- Sn$_{3}$Sc$_{4}$Y$_{2}$O$_{2}$ (space group I4/mmm, #139), As dopant on a Sn site (8-fold site), site fraction 1/9: DFT-PBEsol (remark: doubtful: it relaxed to a cell whose proportions differ from the given one's by over 8%) electronic density of states near the Fermi level (within about 0.4 eV) 0.536 states/eV per atom
- Ga$_{4}$Rh$_{5}$Ta (space group P4/mmm, #123), In dopant on a Ga site (site 2 of 2), site fraction 1/16: DFT-PBEsol electronic density of states near the Fermi level (within about 0.4 eV) 0.388 states/eV per atom
- BiSc$_{2}$O$_{2}$ (space group I4/mmm, #139), P dopant on a Bi site, site fraction 1/5: DFT-PBEsol electronic density of states near the Fermi level (within about 0.4 eV) 0.137 states/eV per atom
- TiTa2Mo3 (space group P4/mmm), neutral Mo vacancy (next to 8 Ta), 24-atom cell: DFT-PBEsol electronic density of states near the Fermi level (within about 0.4 eV) 1.131 states/eV per atom
- Rh$_{3}$Ti (space group Pm-3m, #221), Ru dopant on a Ti site, site fraction 1/8: hybrid DFT (HSE06) electronic density of states near the Fermi level (within about 0.4 eV) 0.464 states/eV per atom
- GaCoMn$_{2}$ (space group F-43m, #216): BEEF-vdW electronic density of states near the Fermi level (within about 0.4 eV) 0.907 states/eV per atom, spin polarization near the Fermi level -35.50 %, maximum atom-resolved spin moment 3.336 μB
- NiTa$_{3}$ (space group Pm-3n, #223), Sc dopant on a Ta site, site fraction 1/24: BEEF-vdW electronic density of states near the Fermi level (within about 0.4 eV) 0.933 states/eV per atom
- Pt$_{2}$MnTa (space group P4/mmm, #123): r2SCAN+rVV10 electronic density of states near the Fermi level (within about 0.4 eV) 0.375 states/eV per atom, spin polarization near the Fermi level -40.56 %, maximum atom-resolved spin moment 3.089 μB
- NbZrSe$_{2}$Te$_{2}$ (space group P2/m, #10), neutral Se-site vacancy, 24-site supercell: optB88-vdW electronic density of states near the Fermi level (within about 0.4 eV) 0.499 states/eV per atom
- ScTiMn4 (space group F-43m), neutral Sc vacancy, 24-atom cell: r2SCAN+rVV10 (remark: doubtful) electronic density of states near the Fermi level (within about 0.4 eV) 0.961 states/eV per atom, spin polarization near the Fermi level -13.28 %, net spin magnetization integrated over the cell 15.99 μB, maximum atom-resolved spin moment 2.424 μB
- ZnZr$_{2}$HfO (space group Cmc2$_{1}$, #36): hybrid DFT (HSE06) electronic density of states near the Fermi level (within about 0.4 eV) 0.442 states/eV per atom, excess enthalpy over a mechanical mixture of Cmcm Zr$_{3}$ZnO and Cmcm Hf$_{3}$ZnO -2.502 meV per atom
- Cu$_{2}$Ca$_{2}$Sr (space group Cc, #9): DFT (LDA) electronic density of states near the Fermi level (within about 0.4 eV) 0.620 states/eV per atom